formula, space group, theory, result
PdNbTaTi, F-43m, DFT-r2SCAN, mean Bader basin volume (Ti) 10.6 Å³; mean Bader basin volume (Ta) 16.8 Å³; mean Bader basin volume (Nb) 18.4 Å³; mean Bader basin volume (Pd) 20.2 Å³
WRu7, P-6m2, DFT-r2SCAN, plasma frequency 5.84 eV; rms Fermi velocity 4.71 ×10⁵ m/s; resistivity times mean free path 7.93 ×10⁻¹⁶ Ω m²; lowest plasma frequency 5.69 eV; highest plasma frequency 6.11 eV; resistivity times mean free path along best axis 6.66 ×10⁻¹⁶ Ω m²
MnNaKI4, P21/m, r2SCAN+U+rVV10, Curie Weiss temperature -5.4 K
Al2MnTi8, Immm, DFT-r2SCAN, log moment slope with log volume 4.06; hydrostatic bulk modulus 110 GPa
ZrTiCo2, Cmcm, DFT-r2SCAN, interband ε2 (0.5 eV) 36; interband ε2 (0.75 eV) 22; interband ε2 (1 eV) 17; interband ε2 (1.25 eV) 13; interband ε2 (1.5 eV) 16; interband ε2 (2 eV) 19
YAu4Zn2Al, R-3m, DFT-r2SCAN, energy of formation -0.50 eV/atom
C22H24Cl2Cu2F2N4O12, P-1, r2SCAN+rVV10, mean Bader basin volume (F) 16.1 Å³
Pb3Li14K2O14, Immm, DFT-r2SCAN, volume 11.2 Å³/atom
Rh2NdP2, P4/nmm, DFT-r2SCAN, absorption of a small sphere in water (400 to 700 nm) 15 μm²/μm³; absorption of a small sphere in water (700 to 1350 nm) 6.4 μm²/μm³
WAcO4F, C2/m, r2SCAN shifted to the HSE06 gap, refractive index at 589 nm (along b) 1.70; refractive index at 589 nm (nearly perpendicular to the bc plane) 1.74; refractive index at 589 nm (at 3° from c) 1.76
FeLa6Cl11, C2/m, r2SCAN+rVV10, volume 27.4 Å³/atom
LiMn5I12, C2/m, r2SCAN+U+rVV10, states at the Fermi level per eV per atom of its element (Mn 3d) 0.18; states at the Fermi level per eV per atom of its element (I 5p) 0.57
WPd12, Im-3, DFT-r2SCAN, "electrons per atom (filled shells, W 5d) 4.5; band centre from the Fermi level (filled shells, W 5d) -4.01 eV; electrons per atom (filled shells, Pd 4d) 9.3; band centre from the Fermi level (filled shells, Pd 4d) -2.63 eV"
Mg3Sr2F10, C2/m, r2SCAN shifted to the HSE06 gap, onset of direct absorption at 1 per μm 9.43 eV; theoretical onset above band gap 0.23 eV; onset of direct absorption at 10 per μm 10.19 eV; direct absorption at 589 nm 0.00 per μm; efficiency of an ideal solar cell 0.5 μm thick by direct absorption 0.0 %
Np3Pb2S8, C2/m, r2SCAN+rVV10, "electrons per atom (filled shells, S 3p) 4.5; band centre from the valence band top (filled shells, S 3p) -2.27 eV"
Li4Cu3MnP4O16, Pm, r2SCAN+U, energy of formation -2.21 eV/atom